First-principles data

We ran DFT (r2SCAN) on a Ga dangling bond (backed by two As and one O) with Ge in place of the Ga near the interface of Al2O3 on cation-terminated In0.5Ga0.5As(001) (0.3 Å into the In0.5Ga0.5As from interface 2, the lower cation-terminated (001) face of In0.5Ga0.5As against Al2O3) (remark: one site in one model; one charge is only metastable; the defect moves or rebonds away from this site; the same calculation in HSE06 missed its lab check) and found that its (+2/+1) charge transition level above the VBM of In0.5Ga0.5As is -0.19 eV, its (+1/0) charge transition level above the VBM of In0.5Ga0.5As is -0.10 eV, its (0/-2) charge transition level above the VBM of In0.5Ga0.5As is 1.15 eV and its (-1/-2) charge transition level above the VBM of In0.5Ga0.5As is 0.71 eV.